DFT results

Compound & Symmetry & System & Theory & Remark & Maximum zone-center phonon frequency (no LO-TO splitting) [cm-1] \\
\hline
PbSSeSn & R3m, no. 160 & - & vdW-DF2 & doubtful: the cells may differ in a second way, such as a distortion that only some of them made, so their differences needn't come from the stated change; without LO-TO splitting & 211 \\
Sr$_4$Te$_3$ & R$\bar{3}$m, no. 166 & at 1.5 GPa & DFT (PBEsol) & without LO-TO splitting & 157 \\
Br$_2$ClCsIn$_2$ & I4/mmm, no. 139 & - & PET-MAD-S 1.6 (machine-learned potential) & without LO-TO splitting & 133 \\
Rb4OBrI & I4mm & on the lattice of K4OBrI & r2SCAN meta-GGA & without LO-TO splitting & 279 \\